Calculated properties

When a Si dangling bond (backed by three O) near the interface of SiO2 on Si(001) (model 3) (3.6 Å into the amorphous SiO2 from interface 2, total charge 0, reaction: Si-H + HCl → Si-Cl + H2) is calculated with r2SCAN+rVV10 + transition-state theory with a kT/h prefactor (remark: one path at one site in one model; not checked against measurements), the log10 of the forward rate constant (s⁻¹) from the ZPE-corrected barrier at 125 °C is -6.0, the log10 of the forward rate constant (s⁻¹) from the ZPE-corrected barrier at 400 °C is 2.0, the log10 k_−1 (k_−1 in s⁻¹, reverse step, ZPE-corrected) at 125 °C is -13.3 and the log10 k_−1 (k_−1 in s⁻¹, reverse step, ZPE-corrected) at 400 °C is -2.3.